DFT results

Within DFT (PBEsol), Cd2Pb8Se3STe6 (space group Pm) (remark: doubtful: the cells may differ in a second way, such as a distortion that only some of them made, so their differences needn't come from the stated change) is found to have a hole conductivity effective mass (directional harmonic mean) of 0.305 m0.
Within DFT (PBEsol), trigonal Pb2SeTe (space group P3m1, No. 156) is found to have a hole conductivity effective mass (directional harmonic mean) of 0.419 m0, a C11 of 45.59 GPa, a C12 of 48.81 GPa, a C13 of 10.98 GPa and a C33 of 56.26 GPa.
La2SiBr2 (space group R-3m) was studied in optB88-vdW (remark: doubtful: the gap is so narrow that the bands may be inverted), where its hole conductivity effective mass (directional harmonic mean) equals 0.741 m0.
epsilon-tellurium(IV) iodide was studied in rev-vdW-DF2 (remark: doubtful), where its hole conductivity effective mass (directional harmonic mean) equals 1.645 m0.
orthorhombic ethanenitrile (C2H3N) (space group Cmc21, No. 36) (P = 3 GPa) was studied in r²SCAN+D3(BJ), where its hole conductivity effective mass (directional harmonic mean) equals 1.379 m0.
monoclinic Ba2Sr4N3H3 (space group C2/m, No. 12) (+1.5% (010) biaxial strain, out-of-plane dimension fixed) was studied in r²SCAN+rVV10 (remark: doubtful), where its hole conductivity effective mass (directional harmonic mean) equals 2.026 m0.
rhombohedral MgZn6S6Se (space group R3m, No. 160) (P = 1 GPa) was studied in SG4, where its hole conductivity effective mass (directional harmonic mean) equals 0.420 m0.
Within r2SCAN meta-GGA, monoclinic elemental bromine (Br) (space group C2/m, No. 12) (remark: doubtful) is found to have a hole conductivity effective mass (directional harmonic mean) of 0.549 m0.
rhombohedral K2CdSnCl6 (space group R3, No. 146) was studied in r²SCAN+D3(BJ), where its hole conductivity effective mass (directional harmonic mean) equals 0.929 m0.
Within PBEsol+SOC, GdScO3 (space group P63/mmc) (remark: doubtful) is found to have a hole conductivity effective mass (directional harmonic mean) of 1.636 m0.
triclinic nitrogen(IV) oxide (NO2) (space group P-1, No. 2) (P = 1.5 GPa) was studied in DFT-LDA (remark: doubtful), where its hole conductivity effective mass (directional harmonic mean) equals 1.143 m0.
Within DFT-LDA, monoclinic CaAgAsS4 (space group C2, No. 5) (remark: doubtful) is found to have a hole conductivity effective mass (directional harmonic mean) of 1.856 m0.